Computed values

At the optB88-vdW level, wurtzite SnC (P63mc) (-0.75% biaxial strain in the (0001) plane) shows an electron effective mass of 0.07 m_e.

According to mBJ, silver carbonate (Ag<sub>2</sub>CO<sub>3</sub>) (C2/m) (at the lattice parameters of Na<sub>2</sub>CO<sub>3</sub>) has an electron effective mass of 0.55 m_e.